Simulation summary

With TASK on r2SCAN geometries, we obtain for InSb (F-43m) with Te on 1.56% of the Sb sites (2.3×10²⁰ cm⁻³) (periodic array of neutral dopants, at the undoped r2SCAN+rVV10 lattice, no spin-orbit coupling) (remark: not checked against measurements; the sampled k-points may miss some valleys) an E_F − E_C of 0.900 eV.

With TASK on r2SCAN geometries, we obtain for heavily doped InSb (F-43m) with 6.25% substitution of Sb by Te ([Te] = 9.0×10²⁰ cm⁻³) (periodically repeated neutral impurity, at the pure host's r2SCAN+rVV10 lattice constants, SOC not included) (remark: not checked against measurements) a rigid-band E_F − E_CBM of the pure host at equal electron concentration of 1.122 eV and a g(E_F) of the undoped host in the rigid-band model at equal electron concentration of 4.5e+21 per eV per cm³.

With r2SCAN on r2SCAN+rVV10 geometries, we obtain for γ-InSe (R3m) with Br on 3.12% of the Se sites (5.3×10²⁰ cm⁻³) (bulk layered crystal, periodic array of neutral dopants, site beside 3 In (in its layer's upper half, along z), at the undoped r2SCAN+rVV10 lattice, site symmetry 3m, no spin-orbit coupling) (remark: not checked against measurements; another form is close in energy, and other methods may prefer it) a rigid-band E_F − E_CBM of the pure host at equal electron concentration of 0.771 eV and a g(E_F) of the undoped host in the rigid-band model at equal electron concentration of 4.9e+21 per eV per cm³.

Calculations on heavily doped CdTe (F-43m) with 6.25% substitution of Te by Br ([Br] = 9.0×10²⁰ cm⁻³) (periodically repeated neutral impurity, at the pure host's r2SCAN+rVV10 lattice constants, SOC not included) with HSE06 on r2SCAN geometries (remark: not checked against measurements; the Fermi level is uncertain; the sampled k-points may miss some valleys) yield an E_F − E_C of 1.195 eV.